DFT results

Within r2SCAN+SOC, monoclinic Sr₂Ga₃Al (Cm, monoclinic) is found to have a ΔHf of -0.50 eV/atom.
Within PET-MAD-S 1.6 (machine-learned potential), AlBAs2 (P-4m2) is found to have a lowest q = 0 optical phonon frequency ν_opt (minus sign if imaginary) of 91.12 cm-1.
Within HSE06 hybrid DFT, trigonal K₂CuIrH₆ (P3̄m1, trigonal) is found to have a lattice parameter a of 5.733 Å, a c-axis lattice parameter of 4.993 Å, a crystallographic density Dx of 3.973 g/cm^3, a nearest-neighbor distance averaged over all atoms of 1.955 Å, a shortest Ir–X distance (X in the first shell) of 1.681 Å and a distance from iridium to the furthest atom in its first coordination sphere of 1.681 Å.
tetragonal KCuInGaTe₄ (I4̄, tetragonal) was studied in PET-OMAD-S (machine-learned potential), where its ΔHf equals -0.31 eV/atom.
Within r2SCAN meta-GGA, orthorhombic HfW₂TiO₈ (Imm2, orthorhombic) is found to have an atomic volume of 11.4 Å³/atom.
hexagonal AuAl (P6/mmm, hexagonal) was studied in DFT (PBEsol), where its lowest q = 0 optical phonon frequency ν_opt (minus sign if imaginary) equals -69.45 cm-1.
Within EAM (force field), hexagonal TiCuAl (P6₃/mmc, hexagonal) (remark: doubtful: it relaxed to a cell whose proportions differ from the given one's by over 8%) is found to have an atomic volume of 15.8 Å³/atom.
Within optPBE-vdW, orthorhombic SrHfO₃ (Cmcm, orthorhombic) (-1.5% biaxial strain in the (010) plane) is found to have an atomic volume of 13.7 Å³/atom.
Within HSE06 hybrid DFT, tetragonal Y₄Al₂O (I4/mmm, tetragonal) is found to have an atomic volume of 24.1 Å³/atom.
Within r2SCAN meta-GGA, orthorhombic Hf₂N (Pnnm, orthorhombic) is found to have a ΔHf of -1.36 eV/atom.
Within DFT-LDA, tetragonal Ti₂Cu₃Ga (P4/mmm, tetragonal) (remark: doubtful) is found to have a ΔHf of -0.09 eV/atom.
hexagonal CaIrP (P6̄m2, hexagonal) was studied in WC, where its atomic volume equals 19.4 Å³/atom.
triclinic GaPOS₃ (P1, triclinic) (-2.4% uniaxial strain along [001]) was studied in vdW-DF, where its ΔE vs. the undeformed cell equals 1.020 meV/atom and its longitudinal stress in uniaxial tension (+) or compression (−) equals -0.607 GPa.
hexagonal ZrAgAl (P6̄m2, hexagonal) was studied in AM05, where its atomic volume equals 18.2 Å³/atom.
trigonal RuMoSi₄C₆ (P3m1, trigonal) was studied in HSE06 hybrid DFT, where its mean density of states in a window of roughly ±0.4 eV centred on EF equals 0.148 states/eV per atom, its polycrystalline shear modulus in the Voigt-Reuss-Hill approximation equals 134.4 GPa, its E_Hill equals 338.2 GPa, its elastic modulus C11 equals 430.7 GPa, its elastic modulus C12 equals 150.1 GPa and its elastic modulus C13 equals 111.3 GPa.
Within r2SCAN meta-GGA, orthorhombic SiGe (Pmma, orthorhombic) (+1.5% biaxial strain in the (010) plane) is found to have an atomic volume of 21.8 Å³/atom.
Within r2SCAN meta-GGA, C15 TaV₂ (Fd3̄m, cubic) (-1.6% biaxial strain in the (111) plane) is found to have a mean density of states in a window of roughly ±0.2 eV centred on EF of 1.372 states/eV per atom, a ΔE vs. the undeformed cell of 3.380 meV/atom and a direction-averaged in-plane stress σip (positive for tension) of -3.359 GPa.
Within HSE06 hybrid DFT, trigonal SrPbWO₆ (P312, trigonal) is found to have a calculated electronic band gap of 2.81 eV.
orthorhombic Zr₅Si (Cmmm, orthorhombic) was studied in r2SCAN meta-GGA, where its calculated electronic band gap equals 0.00 eV.
Within HSE06 hybrid DFT, rhombohedral TiCrC₂ (R3m, rhombohedral) is found to have a calculated electronic band gap of 0.00 eV.
monoclinic BiS₂ (C2/m, monoclinic) was studied in HSEsol, where its calculated lowest direct band-gap energy E_dir equals 1.826 eV.
Within r2SCAN meta-GGA, orthorhombic ZrF₄ (Fdd2, orthorhombic) (remark: without LO-TO splitting) is found to have a highest Γ-point phonon frequency of 660 cm-1.
monoclinic YLuSi₂O₇ (C2, monoclinic) was studied in DFT-LDA, where its ΔHf equals -3.61 eV/atom.
zinc-blende MgSe (-2.4% biaxial strain in the (111) plane) was studied in MACE-MPA-0 (machine-learned potential), where its atomic volume equals 26.3 Å³/atom.
tetragonal PdPtAgGa (I4/mmm, tetragonal) (-1% biaxial strain in the (001) plane) was studied in r2SCAN meta-GGA, where its lowest q = 0 optical phonon frequency ν_opt (minus sign if imaginary) equals 78.36 cm-1.
Within PET-OMat-S (machine-learned potential), orthorhombic SiSn (Amm2, orthorhombic) is found to have an atomic volume of 27.9 Å³/atom.
WC-type NbN (P6̄m2, hexagonal) (+2.4% shear strain between [11-20] and [0001]) was studied in SOGGA, where its lowest q = 0 optical phonon frequency ν_opt (minus sign if imaginary) equals 511.9 cm-1.
Within HSE06 hybrid DFT, tetragonal La₂Pd₂PSbO₂ (P4mm, tetragonal) is found to have a calculated electronic band gap of 0.00 eV.
Within HSE06 hybrid DFT, tetragonal BaCoNiAs₂ (I4̄m2, tetragonal) (remark: doubtful: it relaxed to a cell whose proportions differ from the given one's by over 8%) is found to have a ΔHf of -0.70 eV/atom.
Within DFT (PBEsol), tetragonal In₂SSe₂ (I4₁md, tetragonal) is found to have a θD from elastic constants of 141.4 K.
Within DFT-LDA, tetragonal MgZn₂WN₄ (I4̄2m, tetragonal) is found to have a calculated electronic band gap of 2.21 eV.
Within DFT-LDA, tetragonal In₂GaAs₃ (I4̄m2, tetragonal) is found to have a ΔHf of -0.23 eV/atom.